Simulation summary

zinc-blende gallium arsenide, arsenic vacancy, charge +2, spin 1/2, about C3v symmetry, nucleus: Ga with 4 As at 2.45 to 2.46 Å, 7.83 Å from the atom with the most spin, mean of 6 alike; r2SCAN on HSE06 geometries (remark: this charge is never the stable one; rough, as it's sensitive to the k-mesh; the isotropic part lacks core polarization; in a test radical the isotropic part was over 25% off the all-electron value); isotropic ⁶⁹Ga hyperfine coupling a: 12.9 MHz; axial ⁶⁹Ga hyperfine coupling b (A∥ = a + 2b): 0.47 MHz
bare Ru(0001) surface, bis(cyclopentadienyl)ruthenium adsorbed on a full inhibitor layer of bis(dimethylamino)dimethylsilane (bound by SiMe2(NMe2)2 → SiC6H17N2* + ½ H2; 1.9 per nm²), less one molecule per cell,, 1.57 nm² surface unit cell; transition-state theory on rev-vdW-DF2//r2SCAN+rVV10 (remark: not checked against measurements; it binds more strongly between the inhibitors; rates may be too high at low temperature; with estimated vibrations); Arrhenius activation energy of molecular desorption (250 °C): 0.79 eV; log10 of the rate constant of molecular desorption in s⁻¹ (150 °C): 6.8; log10 of the rate constant of molecular desorption in s⁻¹ (250 °C): 8.7; log10 of the rate constant of molecular desorption in s⁻¹ (350 °C): 9.9
InGaZnO4 (amorphous, low density, 5.53 g/cm³), Zn atom (neighbours O at 1.92, 1.99, 2.02 and 2.22 Å; nearest metal In at 2.95 Å), sample 2, generated by quenching, no defect introduced; HSE06 ΔSCF on r2SCAN geometries (remark: not checked against measurements; a learned potential made the glass); core-level Zn 2p binding-energy shift (relative to its element's mean in the defect-free film): 0.00 eV
C2F4 adsorbed on α-cristobalite SiO2(101) with 4.9 single silanols per nm², coverage 0.61 per nm², intact; RPBE-D3//r2SCAN+rVV10 (remark: the same calculation in r2SCAN+rVV10 missed its lab check; at best metastable, as a reacted form is lower in r2SCAN+rVV10); adsorption energy (negative if bound): -0.19 eV
c-silicon, interstitial vanadium, net magnetization 3 μB (q = +2), 4 μB (q = +1); DD-r2SCAN (remark: this level is far from its measurements; such values missed their lab check); vertical emission energy if radiative (electron capture at charge +2): 0.73 eV; vertical photoionization energy (electron release from charge +1): 0.76 eV; vertical emission energy if radiative (hole capture at charge +1): 0.39 eV; vertical photoionization energy (hole release from charge +2): 0.42 eV
wurtzite GaN (space group P63mc), interstitial W, net spin 2 μB at charge +2 and 1 μB at charge +1, in a metastable form at charge +1; HISS (remark: this method missed its lab check); transition level above valence band (+2/+1): 3.33 eV; transition level below conduction band (+2/+1): 0.73 eV
the gas-phase ion-pair formation e⁻ + IrH(CO)4 → Ir(CO)4⁺ + H⁻ + e⁻; ωB97M-V//ωB97X-D3(BJ) (remark: not checked against measurements); thermochemical threshold energy at 0 K: 9.13 eV
O interstitial in 2:1:3 (In:Ga:Zn) amorphous In-Ga-Zn oxide, at a site where it rests at charge 0 as a peroxide ion, with O bonded to Ga at 1.91 Å, In at 2.38 Å, and O bonded to Zn at 2.01 Å, Zn at 2.02 Å, Zn at 2.15 Å; HSE06 (relaxed in HSE06) (remark: a learned potential made the glass; not checked against measurements, and a related check on crystals missed; one site in one model; includes a lasting rearrangement of the glass); transition level below conduction band (0/-1): 0.27 eV; transition level below conduction band (-1/-2): 1.32 eV; transition level above valence band (0/-2): 1.38 eV; transition level above valence band (0/-1): 1.91 eV; transition level above valence band (-1/-2): 0.86 eV